Calculated properties

Crystal  Case  Functional  Remark  Result
low-cristobalite SiO2(101) covered with NH2 at an areal density of 4.9 nm⁻²  surface N atom (bonded to 2 H and Si, and to Hf of the adsorbate; level with the adsorbate-free surface's top heavy atom) beside intact adsorbed HfCl4, adsorbate coverage of 0.61 per nm²  r2SCAN ΔSCF on r2SCAN+rVV10 geometries  its lab check passed, but had no case like this; one of several forms of this termination; the surface is metastable, as it has a lower form  N 1s core ionization energy (relative to the vacuum level of the surface with no adsorbate, calibrated using one experimental peak) 403.94 eV
amorphous In-Zn oxide (In:Zn = 1:3)  O atom (bonded to 2 In and 2 Zn at 1.93 to 2.55 Å), defect-free, quenched sample 7  r2SCAN with semicore states  such values missed their lab check; a learned potential made the glass  ¹⁷O NMR quadrupolar coupling parameter C_Q -2.43 MHz